Computed values

compound	space group	system	functional	remark	ΔE relative to the Imm2 configuration [meV/atom]
LuYAl2O6	Pmma	Pmma order with 33% unlike pairs	r2SCAN	-	1.058
CdHgZnSe3	C222	-	PBEsol	-	-0.221
HfTiVN3	C2/c	-	LAK	doubtful: it includes the strain energy of another functional's geometry	5.563
Ga3AsSb2	Cc	Cc order	PET-MAD-S 1.6 (machine-learned potential)	-	-1.444